When the transition state of the gas-phase abstraction Pt(CH3)2(CO)2 + NH2 → Pt(CH2)(CH3)(CO)2 + NH3 (doublet path) is calculated with ωB97X-D3(BJ), the unsigned imaginary frequency ν$_{i}$ is 1728 cm⁻¹, the total Hirshfeld charge of the reactant 1 fragment is 0.08 e and the integrated spin density on the atoms of reactant 1 is 0.46. We ran ωB97X-D3(BJ) on the gas-phase protonolysis TS for TaI$_{5}$ + H$_{2}$O$_{2}$ → Ta(OOH)I$_{4}$ + HI (singlet path) and found that its unsigned imaginary frequency ν$_{i}$ is 865 cm⁻¹ and its total Hirshfeld charge of the reactant 1 fragment is -0.08 e. We ran ωB97X-D3(BJ) on the transition state of the gas-phase protolysis Mo((CH3)3CN)2(N(CH3)2)2 + CH3CH(CH3)OH → Mo(CH3CH(CH3)O)((CH3)3CN)2(N(CH3)2) + HN(CH3)2 (singlet path) and found that its unsigned imaginary frequency ν$_{i}$ is 441 cm⁻¹ and its total Hirshfeld charge of the reactant 1 fragment is 0.02 e. When the transition state of the gas-phase ligand exchange AlH2(CH3) + SiH4 → AlH3 + SiH3CH3 (singlet path) is calculated with ωB97X-D3(BJ), the unsigned imaginary frequency ν$_{i}$ is 399 cm⁻¹, the length of the additional Al-Si bond between the two reactants is 2.61 Å, the MBO of the extra Al–Si bond between the two reactants is 0.33 and the total Hirshfeld charge of the reactant 1 fragment is 0.02 e. We ran ωB97X-D3(BJ) on the gas-phase protonolysis TS for MoO$_{2}$(NH$_{2}$)Br + NH$_{3}$ → MoO$_{2}$(NH$_{2}$)$_{2}$ + HBr (singlet path) and found that its unsigned imaginary frequency ν$_{i}$ is 486 cm⁻¹ and its total Hirshfeld charge of the reactant 1 fragment is -0.09 e. We ran ωB97X-D3(BJ) on the transition state of the gas-phase silylation Cu(acac)2 + SiH2Cl2 → Cu(SiHCl2)(acac) + Hacac (doublet path; Hacac: acetylacetone (enol), acac: acetylacetonate) and found that its unsigned imaginary frequency ν$_{i}$ is 1368 cm⁻¹, its length of the additional Cu-H bond between the two reactants is 1.80 Å, its MBO of the extra Cu–H bond between the two reactants is 0.21, its total Hirshfeld charge of the reactant 1 fragment is 0.13 e and its integrated spin density on the atoms of reactant 1 is 0.84. When the transition state of the gas-phase ligand exchange HfI4 + TiCl4 → HfClI3 + TiCl3I (singlet path, step 2 of 2) is calculated with ωB97X-D3(BJ), the unsigned imaginary frequency ν$_{i}$ is 18 cm⁻¹ and the total Hirshfeld charge of the reactant 1 fragment is 0.06 e. We ran ωB97X-D3(BJ) on the transition state of the gas-phase reaction Ru(EtCp)(dmpd) + Si(NH2)4 → Ru(dmpd)(NH2) + Si(NH2)3(cyclo[C(CH2CH3)CHCHCHCH]) (singlet path, step 2 of 2; second reactant: a molecular model of an amino group; surface modeled: silicon nitride; dmpd: 2,4-dimethylpentadienyl) (remark: another of the model's groups binds in the highest saddle, which may lie too low) and found that its unsigned imaginary frequency ν$_{i}$ is 127 cm⁻¹, its length of the additional Ru-N bond between the two reactants is 2.18 Å, its MBO of the extra Ru–N bond between the two reactants is 0.40 and its total Hirshfeld charge of the reactant 1 fragment is 0.04 e. We ran ωB97X-D3(BJ) on the activated complex through which IrCl(CO)$_{3}$ and SiH$_{2}$Cl$_{2}$ exchange ligands in the gas phase to form IrH(CO)$_{3}$ and SiHCl$_{3}$ (singlet path, step 2 of 2) and found that its unsigned imaginary frequency ν$_{i}$ is 130 cm⁻¹, its length of the additional Ir-Si bond between the two reactants is 2.61 Å, its MBO of the extra Ir–Si bond between the two reactants is 0.42 and its total Hirshfeld charge of the reactant 1 fragment is 0.15 e. When the transition state of the gas-phase protolysis SiH3N(CH3)2 + CH3CH(CH3)OH → SiH2(N(CH3)2)(OCH(CH3)2) + H2 (singlet path) is calculated with ωB97X-D3(BJ), the unsigned imaginary frequency ν$_{i}$ is 1236 cm⁻¹, the length of the additional Si-H bond between the two reactants is 1.91 Å, the MBO of the extra Si–H bond between the two reactants is 0.15 and the total Hirshfeld charge of the reactant 1 fragment is -0.13 e. We ran ωB97X-D3(BJ) on the transition state for the gas-phase silylation reaction CuI + SiH$_{2}$Cl$_{2}$ → Cu(SiHCl$_{2}$) + HI (singlet path) and found that its unsigned imaginary frequency ν$_{i}$ is 818 cm⁻¹, its length of the additional Cu-H bond between the two reactants is 1.47 Å, its MBO of the extra Cu–H bond between the two reactants is 0.59, its length of the additional I-Si bond between the two reactants is 4.47 Å, its MBO of the extra I–Si bond between the two reactants is 0.12 and its total Hirshfeld charge of the reactant 1 fragment is 0.18 e. We ran ωB97X-D3(BJ) on the oxidative addition (OA) saddle point of the gas-phase reaction IrH(PF$_{3}$)$_{3}$ + NH$_{3}$ → IrH$_{2}$(NH$_{2}$)(PF$_{3}$)$_{3}$ (triplet path) and found that its unsigned imaginary frequency ν$_{i}$ is 1372 cm⁻¹, its total Hirshfeld charge of the reactant 1 fragment is -0.08 e and its integrated spin density on the atoms of reactant 1 is 1.43. When the transition state for the abstraction channel leading to Nb(CH$_{3}$O)$_{4}$(HCHO) + CH$_{4}$ in the gas-phase reaction of Nb(CH$_{3}$O)$_{5}$ with CH$_{3}$ (doublet path) is calculated with ωB97X-D3(BJ), the unsigned imaginary frequency ν$_{i}$ is 1708 cm⁻¹, the total Hirshfeld charge of the reactant 1 fragment is 0.03 e and the integrated spin density on the atoms of reactant 1 is 0.47. When the transition state of the gas-phase ligand exchange RuH(O)F3 + BH3 → RuH2(O)F2 + BH2F (singlet path) is calculated with ωB97X-D3(BJ), the unsigned imaginary frequency ν$_{i}$ is 37 cm⁻¹ and the total Hirshfeld charge of the reactant 1 fragment is 0.17 e. We ran ωB97X-D3(BJ) on the transition state of the gas-phase oxidative addition RhCp(CO) + HF → RhHCpF(CO) (singlet path) and found that its unsigned imaginary frequency ν$_{i}$ is 1122 cm⁻¹ and its total Hirshfeld charge of the reactant 1 fragment is 0.24 e. When the activated complex through which W(CH$_{3}$)$_{3}$F$_{3}$ and Al(CH$_{3}$)$_{3}$ exchange ligands in the gas phase to form W(CH$_{3}$)$_{4}$F$_{2}$ and Al(CH$_{3}$)$_{2}$F (singlet path, step 1 of 2) is calculated with ωB97X-D3(BJ), the unsigned imaginary frequency ν$_{i}$ is 99 cm⁻¹ and the total Hirshfeld charge of the reactant 1 fragment is 0.22 e.